* amorphous indium gallium zinc oxide with an atomic ratio of In:Ga:Zn = 4:2:3, O atom (bonded to 1 In, 1 Ga and 2 Zn; 3.56 Å from the defect) at an O vacancy holding one H (charge +1; as H on metal; the missing O was bonded to 2 In and 2 Ga; nearest metals Ga at 1.8 Å, Ga at 2.1 Å, In at 2.5 Å, In at 2.5 Å and Zn at 3.2 Å): HSE06 on r2SCAN geometries (remark: such values missed their lab check; a learned potential made the glass) quadrupole coupling C_Q of ¹⁷O -2.43 MHz